Computed values

| Compound | Case | Method | Remark | C_Q (e²qQ/h) of ⁷¹Ga [MHz] |
|---|---|---|---|---|
| low-density a-InGaZnO4 model with ρ = 4.75 g·cm⁻³ | Ga atom (bonded to 5 O at 1.84 to 2.08 Å), pristine structure from quench run 7 | HSE06 on r2SCAN geometries | such values missed their lab check; a learned potential made the glass | 15.1 |